First-principles data

With DFT (r2SCAN), we obtain for In (I4/mmm) (body-centred tetragonal structure, in shear on (011) along [100], other stresses relaxed) (remark: in r2SCAN the structure is unstable, or nearly so, even before it's strained; past the peak, where the crystal may have given way) a strain normal to the plane (at 7.9% shear strain) of 1.2 %.
Calculations on SiC (P6_3mc) (B4 structure, fully relaxed (pure) shear in the (10-10)[-12-10] system) with DFT (r2SCAN) yield a strain normal to the plane (at 1.4% shear strain) of 0.0 %, a strain normal to the plane (at 3.5% shear strain) of 0.1 %, a strain normal to the plane (at 7% shear strain) of 0.4 %, a strain normal to the plane (at 10.5% shear strain) of 0.8 %, a strain normal to the plane (at 14% shear strain) of 1.4 % and a strain normal to the plane (at 17.5% shear strain) of 2.1 %.
With DFT (r2SCAN), we obtain for LiF (Fm-3m) (pure shear stress on the (111) plane in the [11-2] direction) (remark: past the first instability in r2SCAN) a strain normal to the plane (at 42% shear strain) of 10.7 %, a strain normal to the plane (at 45.5% shear strain) of 12.0 % and a strain normal to the plane (at 49% shear strain) of 13.3 %.
Calculations on TaAl3 (I4/mmm) (D0₂₂ lattice at a fixed pressure of 4 GPa, sheared on the (001) plane along [010], other stress components relaxed, stress and strain referenced to the compressed state) with DFT (r2SCAN) yield a strain normal to the plane (at 21% shear strain) of 3.5 %.
Calculations on Au (Fm-3m) (pure shear stress on the (111) plane in the [1-10] direction) with DFT (r2SCAN) yield a strain normal to the plane (at 1.4% shear strain) of 0.0 %, a strain normal to the plane (at 3.5% shear strain) of 0.1 %, a strain normal to the plane (at 5.2% shear strain) of 0.3 %, a strain normal to the plane (at 6.1% shear strain) of 0.5 %, a strain normal to the plane (at 7% shear strain) of 0.6 % and a strain normal to the plane (at 8.3% shear strain) of 0.9 %.
Calculations on W5Si3 (I4/mcm) (W5Si3 prototype, fully relaxed shear in the (010)[001] slip system) with DFT (r2SCAN) yield a strain normal to the plane (at 1.4% shear strain) of 0.0 %, a strain normal to the plane (at 3.5% shear strain) of 0.0 %, a strain normal to the plane (at 7% shear strain) of 0.2 %, a strain normal to the plane (at 10.5% shear strain) of 0.5 %, a strain normal to the plane (at 14% shear strain) of 0.8 % and a strain normal to the plane (at 17.5% shear strain) of 1.1 %.
Calculations on SiO2 (P41212) (α-cristobalite structure, in shear on (001) along [010], other stresses relaxed) with DFT (r2SCAN) (remark: past the peak, where the crystal may have given way) yield a strain normal to the plane (at 7% shear strain) of 5.4 %.
With DFT (r2SCAN), we obtain for In2O3 (Ia-3) (bixbyite-type structure, in shear on (011) along [1-11], other stresses relaxed) a strain normal to the plane (at 1.4% shear strain) of 0.0 %, a strain normal to the plane (at 3.5% shear strain) of 0.0 %, a strain normal to the plane (at 7% shear strain) of -0.1 %, a strain normal to the plane (at 10.5% shear strain) of -0.2 %, a strain normal to the plane (at 14% shear strain) of -0.3 % and a strain normal to the plane (at 17.5% shear strain) of -0.5 %.
With DFT (r2SCAN), we obtain for BAs (F-43m) (under equibiaxial tensile strain in the (100) plane, relaxed along the normal) a strain normal to the plane (at 12% biaxial strain) of -6.0 %, a strain normal to the plane (at 14% biaxial strain) of -7.4 %, a strain normal to the plane (at 16% biaxial strain) of -8.8 %, a strain normal to the plane (at 18% biaxial strain) of -10.4 %, a strain normal to the plane (at 20% biaxial strain) of -12.1 % and a strain normal to the plane (at 22% biaxial strain) of -14.2 %.
With DFT (r2SCAN), we obtain for GaSb (F-43m) (pure shear stress on the (111) plane in the [-1-12] direction) a strain normal to the plane (at 21% shear strain) of 1.7 %, a strain normal to the plane (at 24.5% shear strain) of 2.2 %, a strain normal to the plane (at 26.8% shear strain) of 2.4 %, a strain normal to the plane (at 28% shear strain) of 2.5 %, a strain normal to the plane (at 29.8% shear strain) of 2.5 % and a strain normal to the plane (at 31.5% shear strain) of 2.4 %.
Calculations on TiSi2 (P6222) (C40 structure, in shear on (11-21) along [-12-1-3], other stresses relaxed) with DFT (r2SCAN) yield a strain normal to the plane (at 21% shear strain) of -0.7 %, a strain normal to the plane (at 24.5% shear strain) of 0.2 %, a strain normal to the plane (at 26.2% shear strain) of 0.8 % and a strain normal to the plane (at 28% shear strain) of 2.4 %.
With DFT (r2SCAN), we obtain for ordered Si-for-Ga substitution (1 per 8 Ga sites) in GaAs (F-43m) (neutral Ga7SiAs8 supercell, space group F-43m, (111)[11-2] shear, all other stress components relaxed) a strain normal to the plane (at 21% shear strain) of 0.6 %, a strain normal to the plane (at 24.5% shear strain) of 0.4 %, a strain normal to the plane (at 28% shear strain) of 0.1 %, a strain normal to the plane (at 31.5% shear strain) of -0.2 %, a strain normal to the plane (at 35% shear strain) of -0.5 % and a strain normal to the plane (at 38.5% shear strain) of -0.9 %.